DFT results

Compound	Space group	Method	Result
TiCu4Zn	Pmmm	DFT (r2SCAN)	bulk modulus 144 GPa
SrLaAl	P63/mmc	DFT (r2SCAN)	volume 32.8 Å³/atom
Ba2RhSb	Amm2	r²SCAN+rVV10	volume 33.5 Å³/atom
Zn3Ga7	C2/m	DFT (r2SCAN)	absorption of a small sphere in water (400 to 700 nm) 2.1 μm²/μm³; absorption of a small sphere in water (700 to 1350 nm) 0.62 μm²/μm³